formula & system & method & remark & result \\
\hline
4H-SiC & hydrogen–carbon complex (H_i–C_Si), 4H polytype, charge +1, Cs symmetry, local vibrational mode: the 2nd highest of 6 & r2SCAN & may lie within the host's longitudinal optical band & share of the mode's kinetic energy (on the defect's C) 0.42; share of the mode's kinetic energy (on a C 1.53 Å from the defect's C, the higher in share of 2 such) 0.12; share of the mode's kinetic energy (on a C 1.53 Å from the defect's C, the lower in share of 2 such) 0.10; share of the mode's kinetic energy (on a C 1.54 Å from the defect's C) 0.06; share of the mode's kinetic energy (on the defect's H) 0.04; share of the mode's kinetic energy (on a C 1.09 Å from the defect's H) 0.04 \\
Si & nitrogen–nitrogen complex (N_i–N_Si), charge 0, C2 symmetry, local vibrational mode: the 4th highest of 4, shared by the defect's N and N & r2SCAN & - & share of the mode's kinetic energy (on a Si 1.79 Å from the defect's N, the lower in share of 2 such) 0.02; angle of the motion from a ⟨111⟩ direction (for one of the defect's two N) 7 degrees \\